Computed values

crystal & symmetry & case & method & remark & formation energy [eV] \\
\hline
TaMoS4 & P-6m2 & neutral S-on-Mo antisite (SMo), 24-atom supercell, referenced to the pure elements & optB88-vdW & doubtful: it includes the strain energy of another functional's geometry & 5.58 \\
Heusler MnNi2Si & - & neutral Mn-on-Si antisite (MnSi), 32-atom supercell, referenced to the pure elements & PET-OMat-S (machine-learned potential) & - & 1.75 \\
GaSe & - & neutral Se vacancy (VSe) in a sheet, supercell of 36 atoms, under selenium-rich conditions & PBEsol+D3 & - & 2.78 \\
Ba3AlAs3 & Cmce & neutral As vacancy (next to 1 Al), 28-atom cell, from the pure elements & PBEsol+D3 & doubtful: it includes the strain energy of another functional's geometry & 3.52 \\
ordered CdS0.4Se0.2Te0.4 & Cm & neutral Se-on-S antisite (SeS) (site 1 of 2), 30-atom supercell, referenced to the pure elements & LAK & doubtful: it includes the strain energy of another functional's geometry & 0.23 \\
HfS2 & - & neutral Hf vacancy (VHf) in a sheet, supercell of 36 atoms, under hafnium-rich conditions & DFT-PBEsol & - & 6.63 \\
W2MoN3 & P-6m2 & neutral B interstitial defect (B(i)), 24-atom supercell at +2% equibiaxial strain parallel to (0001), pure elements as reservoirs & r²SCAN+SOC & doubtful: it includes the strain energy of another functional's geometry & 1.46 \\
ordered Ge0.5Si0.5O2 & Cmmm & neutral O self-interstitial (O(i)), 24-atom supercell, referenced to the pure elements & DFT-PBE & - & 3.89 \\
ordered KBr0.5Cl0.5 & P4/mmm & neutral Li interstitial defect (Li(i)), 32-atom supercell, referenced to the pure elements & DFT-PBE & doubtful: it includes the strain energy of another functional's geometry & 1.79 \\
ThRu3B2 & P6/mmm & neutral Th vacancy (VTh), 36-atom supercell, referenced to the pure elements & PET-OMat-S (machine-learned potential) & - & 2.58 \\
HfZrSnSe6 & - & neutral Hf-on-Zr antisite (HfZr) in a sheet, 36-atom supercell, referenced to the pure elements & DFT-PBEsol & - & 0.03 \\
ordered HfSn0.5Si0.5O4 & I-4m2 & neutral Hf vacancy (VHf) (8-fold site), 24-atom supercell, referenced to the pure elements & DFT (LDA) & - & 18.72 \\
TiAlO3 & R3c & neutral O vacancy (VO), 40-atom supercell, referenced to the pure elements & MACE-MPA-0 (machine-learned potential) & - & 5.83 \\
YB6 & Pm-3m & neutral C interstitial defect (C(i)), supercell of 28 atoms, under boron-rich conditions & DFT-PBE & doubtful: it includes the strain energy of another functional's geometry & 3.61 \\
Al2Cu & Cmcm & neutral Al vacancy (VAl) (next to 8 Al and 4 Cu), supercell of 36 atoms, under aluminum-rich conditions & DFT (r2SCAN) & - & 0.50 \\
cubic CdF2 & - & neutral Cd vacancy (VCd), supercell of 24 atoms, under cadmium-rich conditions & PBE+D3 & - & 8.24 \\
HfTeS2 & P2_1/m & neutral Hf vacancy (VHf), 32-atom supercell, referenced to the pure elements & PBE+D3(BJ) & - & 6.31 \\
Cd3SeTe2 & P3m1 & neutral Te vacancy (site 4 of 4), 36-atom cell, from the pure elements & DFT-PBEsol & doubtful & 2.32 \\
Cd2PI & P3m1 & neutral P self-interstitial (P(i)), 36-atom supercell, referenced to the pure elements & DFT-PBEsol & - & 1.27 \\
Ga5AlN3P3 & P3m1 & neutral Ga vacancy (VGa) (site 3 of 5), 48-atom supercell, referenced to the pure elements & MACE-MPA-0+D3(BJ) (machine-learned potential) & - & 2.96 \\
TaNbN & P3m1 & neutral H interstitial defect (H(i)), 27-atom supercell, referenced to the pure elements & PET-OMat-S (machine-learned potential) & - & 0.07 \\
Sc2CS & R3m & neutral C vacancy (VC), 28-atom supercell, referenced to the pure elements & DFT-PBEsol & - & 0.58 \\
rock-salt SnSe & - & neutral Se-on-Sn antisite (SeSn), supercell of 32 atoms, under selenium-rich conditions & DFT-PBEsol & doubtful & 0.86 \\
ordered W0.5Mo0.5N & P3m1 & neutral N vacancy (VN) (site 2 of 4), 32-atom supercell, referenced to the pure elements & DFT-PBE & - & 1.18 \\
ScInCS & P3m1 & neutral C vacancy (VC), 36-atom supercell, referenced to the pure elements & DFT-PBEsol & doubtful & -0.48 \\
GaAs & Cmc2_1 & neutral Ga vacancy (VGa), 32-atom supercell at +1% equibiaxial strain parallel to (10-10), As-rich growth conditions & DFT (r2SCAN) & doubtful: it includes the strain energy of another functional's geometry & 2.90 \\
L11 NiCu & R-3m & neutral Cu vacancy (VCu), supercell of 32 atoms, under copper-rich conditions & DFT (LDA) & doubtful: it includes the strain energy of another functional's geometry & 1.95 \\
alpha-GaN & - & neutral H interstitial defect (H(i)), 36-atom supercell at +2% equibiaxial strain parallel to (0001), Ga-rich growth conditions & r²SCAN+D3(BJ) & - & 2.97 \\
IrCo2NiAl4 & Pmm2 & neutral Co-on-Ni antisite (CoNi), 32-atom supercell, referenced to the pure elements & BLYP & doubtful: it includes the strain energy of another functional's geometry & 0.05 \\
SiGe & C2/m & neutral Ge vacancy (site 2 of 3), 36-atom cell, Ge-rich & MS2 & doubtful: it includes the strain energy of another functional's geometry & 3.79 \\
Ti2NbMoN4 & P-3m1 & neutral Mo-on-Nb antisite (MoNb), 32-atom supercell, referenced to the pure elements & DFT-PBEsol & - & 0.77 \\
Si4CGe3 & Amm2 & neutral H interstitial defect (H(i)), 32-atom supercell, referenced to the pure elements & DFT (LDA) & doubtful: it includes the strain energy of another functional's geometry & -1.28 \\